First-principles data

With DFT (PBEsol), we obtain for tetragonal Co2ZrSi2 in I4/mmm (uniaxial strain ∥ [001]: +3%, transverse dimensions constant) an average nearest-neighbor distance of 2.375 Å, a d_min(Zr–first shell) of 2.886 Å and a maximum first-shell Zr–neighbour separation r_max of 3.092 Å.

Calculations on monoclinic CdZnPBr in Cm (lattice fixed to that of FeZnPBr) with DFT (PBE) yield an average nearest-neighbor distance of 2.468 Å and an average Cd-site bond length (3 nearest neighbors) of 2.619 Å.

Calculations on trigonal ordered WSe1.25Te0.75 in P3m1 (+1.5% biaxial strain parallel to (0001), zero out-of-plane strain) with PBE+D3(BJ) yield an average nearest-neighbor distance of 2.597 Å, a d_min(Se–first shell) of 2.553 Å and a maximum first-shell Se–neighbour separation r_max of 2.563 Å.

Calculations on orthorhombic Sb2O3 in Fdd2 (lattice fixed to that of Au2O3) with DFT (r2SCAN) yield an average nearest-neighbor distance of 1.978 Å and an average Sb-site bond length (4 nearest neighbors) of 2.140 Å.

Calculations on monoclinic ordered NbAs0.5P0.5 in Pc (-2.25% biaxial strain parallel to (001), zero out-of-plane strain) with DFT (PBE) yield an average nearest-neighbor distance of 2.529 Å, a d_min(As–first shell) of 2.541 Å and a maximum first-shell As–neighbour separation r_max of 2.572 Å.

With DFT (r2SCAN), we obtain for rhombohedral ZnCO3 in R-3c (lattice fixed to that of MnCO3) an average nearest-neighbor distance of 1.476 Å and an average Zn-site bond length (6 nearest neighbors) of 2.185 Å.

Calculations on GeSi3O8 in P-4 (+3% uniaxial strain along [100], other dimensions held) with DFT (PBEsol) yield an average nearest-neighbor distance of 1.635 Å, a d_min(Ge–first shell) of 1.734 Å and a maximum first-shell Ge–neighbour separation r_max of 1.738 Å.

Calculations on rhombohedral HgCdSTe in R3m (lattice fixed to that of HgZnSTe) with DFT (r2SCAN) yield an average nearest-neighbor distance of 2.544 Å and an average Cd-site bond length (4 nearest neighbors) of 2.573 Å.